Simulation summary

a Si vacancy near the interface of SiO2 on the polar faces of 4H-SiC, 6.4 Å into the 4H-SiC from interface 2, the C face, (000-1), of 4H-SiC against SiO2, at a site bonded to 4 C / DFT-HSE06 (remark: one site in one model; this method missed its lab check) / C-13 isotropic hyperfine constant (A<sub>iso</sub>) on the maximum-spin atom, charge state -1 44.3 MHz